- Al3Hf [I4/mmm], Al on Hf's site paired with one Hf vacancy, D022 structure: DFT-r2SCAN (remark: not checked against measurements; its lowest form is 2 × Hf vacancy plus Al interstitial) migration volume ΔV_m along [001] 6.9 Å^3, magnitude of the imaginary frequency at the saddle point along c 3.2 THz
- IrSi (iridium monosilicide) [#62], Ir–Si vacancy pair: DFT-r2SCAN (remark: not checked against measurements; the perfect crystal would probably distort at 0 K; a lower path may exist; the crystal distorts easily, so it may depend on the cell) migration volume ΔV_m along [001] -4.1 Å^3, Vineyard attempt frequency along c 58 THz, magnitude of the imaginary frequency at the saddle point along c 3.9 THz
- Al2Sc [#227], aluminum vacancy: DFT-r2SCAN (remark: not checked against measurements) activation volume for migration 1.0 Å^3, Vineyard attempt frequency 6.7 THz, absolute value of the saddle-point imaginary phonon frequency 3.6 THz
- PdSi (palladium monosilicide) [#62], palladium vacancy: DFT-r2SCAN (remark: not checked against measurements; a lower path may exist) a-axis migration volume 5.2 Å^3, ν_0 (Vineyard), a-axis hop 51 THz, imaginary mode frequency at the transition state (absolute value), hop along a 3.7 THz
- Os2Al3 [#139], complex of one Al atom on an Os site and one Os vacancy: DFT-r2SCAN (remark: not checked against measurements; uses lower magnetic states in which it wasn't relaxed) activation volume of migration in the basal plane -0.6 Å^3, harmonic TST attempt frequency (Vineyard) for basal-plane hops 1.3 THz, absolute value of the imaginary vibrational frequency at the transition state for diffusion within the basal plane 2.2 THz
- Ru2Si [Pnma], interstitial Ru: DFT-r2SCAN (remark: not checked against measurements; its lowest form is Ru on Si's site plus Si interstitial) migration volume ΔV_m along [010] 2.0 Å^3, Vineyard attempt frequency along b 4.6 THz, magnitude of the imaginary frequency at the saddle point along b 1.4 THz
- Rh2Si [#62], interstitial silicon: DFT-r2SCAN (remark: not checked against measurements) migration volume ΔV_m along [010] -0.3 Å^3, Vineyard attempt frequency along b 0.74 THz, magnitude of the imaginary frequency at the saddle point along b 1.4 THz
- LaSi2 [I41/amd], Si vacancy: DFT-r2SCAN (remark: not checked against measurements) migration volume ΔV_m along [001] -3.6 Å^3, Vineyard attempt frequency along c 85 THz, magnitude of the imaginary frequency at the saddle point along c 4.7 THz
- ScSi (scandium monosilicide) [#63], scandium vacancy: DFT-r2SCAN (remark: not checked against measurements) migration volume ΔV_m along [010] 9.8 Å^3, Vineyard attempt frequency along b 18 THz, magnitude of the imaginary frequency at the saddle point along b 5.1 THz
- Pd2Al3 [#164], interstitial aluminum: DFT-r2SCAN (remark: not checked against measurements) activation volume of migration in the basal plane 2.9 Å^3, harmonic TST attempt frequency (Vineyard) for basal-plane hops 3.1 THz, absolute value of the imaginary vibrational frequency at the transition state for diffusion within the basal plane 3.0 THz
- Re2Al [#139], aluminum vacancy: DFT-r2SCAN (remark: not checked against measurements) activation volume of migration in the basal plane 6.8 Å^3, harmonic TST attempt frequency (Vineyard) for basal-plane hops 2.9 THz, absolute value of the imaginary vibrational frequency at the transition state for diffusion within the basal plane 7.8 THz
- Al3Nb (niobium trialuminide) [#139], complex of one Al atom on an Nb site and one Nb vacancy, Strukturbericht D0_22: DFT-r2SCAN (remark: not checked against measurements) migration volume ΔV_m along [001] 5.9 Å^3, Vineyard attempt frequency along c 1100 THz, magnitude of the imaginary frequency at the saddle point along c 3.5 THz